GGA-PBEsol predicts that Ta on Nb's site at the 1/2⟨111⟩ edge dislocation in Nb (Im-3m) (Burgers vector 1/2⟨111⟩, line along ⟨112⟩, glide plane (110), one defect per 8.0 Å of line) has a core-centre distance of the minimum-energy site of 6.2 angstrom.